Calculated properties

The (10-11) facet of hcp Ni (P63/mmc) (9.4 Å thick film) was studied in vdW-DF2, where its net magnetic moment μ equals 0.68 Bohr magnetons per atom.

S2 Sm1 Tl1 (R-3m) was studied in MGGAC, where its net magnetic moment μ equals 1.26 Bohr magnetons per atom.

The (11-20) facet of Cs2 F6 Fe1 (P-3m1) (6.1 Å thick film) was studied in GGA-PBEsol, where its net magnetic moment μ equals 0.44 Bohr magnetons per atom.

The (10-10) facet of Al3 Fe1 Ti2 (P63/mmc) (13.1 Å thick film) was studied in GGA-PBEsol, where its net magnetic moment μ equals 0.09 Bohr magnetons per atom.

Within HSE06, the (010) facet of sigma-Ni2P2O7 (14.7 Å thick film) (remark: not the ground state) is found to have a net magnetic moment μ of 0.36 Bohr magnetons per atom.

Fe4 Ni4 Pt5 (I4/m) was studied in r²SCAN, where its net magnetic moment μ equals 1.37 Bohr magnetons per atom.

The (110) facet of Al1 Co1 Nb1 Ni1 (F-43m) (10.4 Å thick film) was studied in GGA-PBEsol, where its net magnetic moment μ equals 0.05 Bohr magnetons per atom.

The (10-11) facet of Al2 Pr1 Si2 (P-3m1) (12.7 Å thick film) was studied in GGA-PBEsol, where its net magnetic moment μ equals 0.48 Bohr magnetons per atom.

Within r2SCAN+SOC, Co2 Cu2 Mg1 Y1 (Imm2) is found to have a net magnetic moment μ of 0.31 Bohr magnetons per atom.

Cr1 H6 K3 (Fm-3m) was studied in HLE16, where its net magnetic moment μ equals 0.30 Bohr magnetons per atom.

Within LDA, the (0001) surface of Fe2Al (P-3m1) (12.7 Å film) is found to have a net magnetic moment μ of 1.32 Bohr magnetons per atom.

Within r2SCAN+rVV10, Al2 Co1 Pt1 (P21) is found to have a net magnetic moment μ of 0.27 Bohr magnetons per atom.

Within r²SCAN, F6 Sr1 V1 Zn1 (P312) is found to have a net magnetic moment μ of 0.33 Bohr magnetons per atom.

The (110) facet of Ag1 Pd2 V1 (P4/mmm) (3.9 Å thick film) was studied in HSE06, where its net magnetic moment μ equals 0.71 Bohr magnetons per atom.

The (001) facet of Al1 Ni4 (Imma) (11.9 Å thick film) was studied in GGA-PBEsol, where its net magnetic moment μ equals 0.17 Bohr magnetons per atom.

Within GGA-PBEsol, a film with its surfaces parallel to the (100) planes of Fe1 Ni1 Pt1 (~8 Å thick, indexed on the ordered crystal's axes, outermost Fe replaced by Co) is found to have a net magnetic moment μ of 1.15 Bohr magnetons per atom.

Within WC, MnCoSn4 (I422) is found to have a net magnetic moment μ of 0.45 Bohr magnetons per atom.

The (0001) facet of Fe9 Pd2 Pt1 (P-3m1) (19.1 Å thick film) was studied in r²SCAN, where its net magnetic moment μ equals 2.28 Bohr magnetons per atom.

Within r²SCAN, Ni6InAl (P4/mmm) is found to have a net magnetic moment μ of 0.21 Bohr magnetons per atom.

Within LDA, the (100) surface of Mo2CoNi (I4/mmm) (3.7 Å film) is found to have a net magnetic moment μ of 0.00 Bohr magnetons per atom.

Within HSE06, the (001) facet of Fe2 Pd5 (C2/c) (7.0 Å thick film) is found to have a net magnetic moment μ of 1.20 Bohr magnetons per atom.

The (101) facet of Fe8 Si1 (I4/mmm) (9.3 Å thick film) was studied in HISS, where its net magnetic moment μ equals 2.56 Bohr magnetons per atom.

Cr1 N4 Ta1 Ti2 (P2/m) was studied in r2SCAN-L, where its net magnetic moment μ equals 0.25 Bohr magnetons per atom.

The (010) facet of Fe5 Ir1 (Cmmm) (8.6 Å thick film) was studied in GGA-PBEsol, where its net magnetic moment μ equals 2.32 Bohr magnetons per atom.